| formula | symmetry | case | method | remark | result |
|---|---|---|---|---|---|
| tetragonal SrHfN2 | P4/nmm | neutral N-site vacancy, at the N-rich extreme | r²SCAN | - | formation energy 3.91 eV |
| tetragonal CaLa2Te4 | I-42d | (211) slab | r²SCAN+rVV10 | perhaps lowered by a distortion | surface energy 0.64 J/m2 |
| triclinic Ba24VMo7O48 | P1 | - | r²SCAN | the magnetic order is undecided | net magnetic moment 0.01 μB/atom |
| tetragonal Ca2Ge7O16 | P-4b2 | neutral Ge-site vacancy, at the Ge-rich extreme | r²SCAN | - | formation energy 7.80 eV |
| rhombohedral Li2CuIn2 | R-3m | - | r²SCAN | - | shear modulus 35 GPa; Young's modulus 85 GPa |
| rhombohedral AgTaWO6 | R3 | - | r²SCAN+rVV10 | - | calculated band gap 2.03 eV |
| orthorhombic NiGeSb | Pbca | (100) slab, NM calculation | r²SCAN+rVV10 | - | surface energy 1.22 J/m2 |
| orthorhombic Sr2Rh3P3 | Immm | (015) slab | r²SCAN | - | work function 3.67 eV |